DFT results

copper rhodium oxide (CuRhO$_{2}$) (P6$_{3}$/mmc) by DFT-r2SCAN -> E$_{f}$ -0.80 eV atom⁻¹
IBrCl (P2$_{1}$/c) by r²SCAN+rVV10 -> E$_{f}$ -0.14 eV atom⁻¹